Computed values

## C8H4ClF3N4 (P212121)
r2SCAN+rVV10 results
calculated band gap Eg: 3.58 eV

## Sr8Rh3TaO16 (I-4)
DFT-HSE06 results
calculated band gap Eg: 0.36 eV

## RbNa2MnS4 (I-42m)
DFT-HSE06 results
calculated band gap Eg: 1.89 eV

## silver pyrosulfate (Ag2S2O7) (P-1)
DFT-HSE06 results
calculated band gap Eg: 4.43 eV

## K2Zr3Cl9 (C2/m)
r2SCAN+rVV10 results
calculated band gap Eg: 0.45 eV

## CuZn2GaSe4 (R3m)
DFT-r2SCAN results
calculated band gap Eg: 0.00 eV

## Ba2PtPuO6 (C2/m)
DFT-HSE06 results
calculated band gap Eg: 1.03 eV

## KMgAuTe2 (Cmme)
DFT-HSE06 results
calculated band gap Eg: 2.65 eV